DFT-HSE06 predicts that a slab model of the (11-20) surface of MgCuAs (approximately 8 Å thick, indexed in the unit cell of the ordered structure) has a calculated smallest valence-to-conduction band gap at the same k-point of 0.672 eV.
r2SCAN-L gives Sc substituting for Sr (site 2 of 3) in Sr3Mn2FeO9 (P3m1) (1 in 9) a DOS within ~0.4 eV of EF of 0.157 states/eV per atom, a spin polarization P close to the Fermi level of 68.68 %, a total magnetic moment per cell of 13 μB and a largest single-site spin moment (m_max) of 3.259 μB.